Calculated properties

silicon-I, Zn–Zn complex (Zn_Si–Zn_Si), charge -1, spin 1/2, about C2h symmetry, nucleus: Si with 3 Si at 2.33 to 2.36 Å and 1 Zn at 2.38 Å, with the most spin, mean of 4 alike
functional: PBEsol on HSE06 geometries
remark: probably depends on the cell's size; the isotropic part lacks core polarization
²⁹Si a_iso: -27.9 MHz
silicon-29 dipolar hyperfine coupling constant (A∥ − A_iso)/2: -9.78 MHz

4H-SiC in P63mc, Cl on C's site next to interstitial H, 4H polytype, charge -1, spin 1/2, on the hexagonal site of C, about C1 symmetry, nucleus: Si with 3 C at 1.83 to 1.84 Å, 1 Cl at 2.47 Å and 2 Si at 2.64 Å, with the most spin
functional: PBEsol on HSE06 geometries
remark: the isotropic part lacks core polarization
²⁹Si a_iso: -73.5 MHz
silicon-29 dipolar hyperfine coupling constant (A∥ − A_iso)/2: -34.0 MHz